DFT results

- NbMoTe3I (space group C2/m), (40-1) surface plane: r²SCAN+rVV10 vacuum work function 4.84 eV
- Ta28O33 (space group P4/mmm): r²SCAN, for its lowest face E_surf 0.26 J m-2, WF 3.51 eV
- CsSn15Te15F (space group P1): r²SCAN+rVV10 mass per unit volume 6.05 g/cc, atomisation energy per atom 3.23 eV per atom
- CaBeF4 (space group I4_1/amd): r2SCAN bulk modulus B 81 GPa
- FePd6Cu (space group Fm-3m): r2SCAN bulk modulus B 182 GPa
- SrLu5Al5SiO18 (space group P2_1): r2SCAN net spin moment 0.00 μ_B/atom
- Zr3Ir (space group I-42m), element: Ir: r2SCAN specific surface energy of the easiest face in its most favourable termination 1.69 J m-2
- Li2Mg30Zn8O39 (space group P-4m2): r2SCAN formation energy ΔEcp relative to the most competing phases 41 meV per atom
- NaSrSbSe3 (space group P1): r²SCAN+rVV10 rigidity modulus 18 GPa, elastic modulus (E) 45 GPa
- CsSc2ZrTe2 (space group P4/mmm): r2SCAN mass per unit volume 5.36 g/cc, formation energy ΔEcp relative to the most competing phases 25 meV per atom, atomisation energy per atom 4.14 eV per atom
- K15BaO(CN2)7(OH) (space group Cm): r²SCAN+rVV10 formation energy -0.79 eV per atom
- Sr4CaMgAl4N8 (space group C2): r2SCAN bulk modulus B 108 GPa
- KInO2 (space group R-3m): r²SCAN+rVV10 volume per atom 14.3 A^3/atom
- Rh2ZnTe (space group R-3m): r2SCAN bulk modulus B 151 GPa
- LiNbO3-type FeScO3: a learned potential, on slabs that it relaxed and DFT didn't ⟨γ⟩_Wulff (MLIP-relaxed slabs, not DFT-relaxed) 1.66 J m-2, Wulff area fraction of the main facet family from slabs relaxed with a machine-learning potential but not with DFT 46 %, flatness of the Wulff construction from slabs optimized with a machine-learned interatomic potential and not with DFT 1.03, elongation of the Wulff construction from slabs optimized with a machine learning interatomic potential but not with DFT 1, sphericity of the equilibrium crystal shape from slabs relaxed with a machine-learning potential rather than DFT 0.94
- Ti2FeCo3GaGe (space group R3m), (11-20) surface: r2SCAN vacuum work function 4.43 eV
- KTlAl2As4S10 (space group P1): HSE06 theoretical fundamental gap including spin–orbit effects 2.55 eV
- HfTi5N5 (space group C2/m): r2SCAN rigidity modulus 142 GPa, elastic modulus (E) 357 GPa
- LaNb3O9 (space group Pna2_1): r2SCAN theoretical band-gap energy 2.69 eV; vs experiment: LaNb3O9 (perovskite): band gap = 3.22 eV
- CaSnSe2 (space group I4_1/amd): r²SCAN+rVV10 mass per unit volume 4.95 g/cc, atomisation energy per atom 4.14 eV per atom
- Mn2Al (space group I4/mmm): r²SCAN, from the Fermi surface mean plasma frequency 4.08 eV
- Ag3F2 (space group C2/m), (001) surface plane: r2SCAN (remark: on (001), next to Ag and F) r2SCAN activation energy for dissociation of adsorbed H2 0.63 eV, r²SCAN barrier height Eb for dissociative chemisorption of gaseous H2 0.54 eV, r2SCAN dissociative adsorption energy of H2 (adjacent fragments) 0.39 eV, transition-state energy ETS for dissociative adsorption of H2 (r²SCAN) 0.54 eV
- CdSn4Te5 (space group I4/m), H_i defect: r²SCAN+rVV10 binding energy of a single interstitial H atom -1.17 eV, relaxation volume Ω_rel of an interstitial hydrogen atom 12.0 Å^3, change in total magnetic moment of the cell on adding one H atom 0.00 Bohr magnetons
- calcium ferrite-type MgAl2O4 (space group Pnma): r²SCAN+rVV10 mass per unit volume 3.98 g/cc, formation energy ΔEcp relative to the most competing phases 80 meV per atom, atomisation energy per atom 6.18 eV per atom; vs experiment: MgAl2O4 (Fd-3m): cohesive energy = 6.101 eV per atom; MgAl2O4 (spinel, Fd-3m): density = 3.578 g/cm³ (298 K)
- CaSnTe2 (space group R-3m), H_i defect: r²SCAN+rVV10, against HSE06's band edges donor ionisation energy (EC − ED) 1.21 eV, acceptor level position above Ev 0.30 eV, depth ΔE of the deepest defect level from the closer of Ec and Ev 0.30 eV, H⁺ interstitial formation energy at the valence band edge 1.71 eV
- Ta2FeOsAl2 (space group C2/m): r2SCAN largest atomic magnetic moment 2.50 Bohr magnetons, magnetisation μ0M 0.32 T, absolute value of the spin polarization at EF 9 %, energetic preference for ferromagnetism over the lowest-lying alternative ordering 37 meV per magnetic atom
- Zn7Ge(SH)12Cl4 (space group C2): r2SCAN STH binding energy 0.86 eV, STH level depth 2.20 eV
- Rh4Zr3Te4 (space group P-43m): r2SCAN volume per atom 22.6 A^3/atom
- Ni2SnSe3 (space group P21): r2SCAN rigidity modulus 46 GPa, elastic modulus (E) 115 GPa
- Co7MnAu8O16 (space group C2/m): r²SCAN+U theoretical band-gap energy 0.00 eV
- Y8Al3AsO19 (space group P2_1), (012) surface plane: r2SCAN (remark: may be polar) surface energy per unit area 1.48 J m-2
- Cs2ZrO3 (space group Cmcm): r2SCAN net spin moment 0.00 μ_B/atom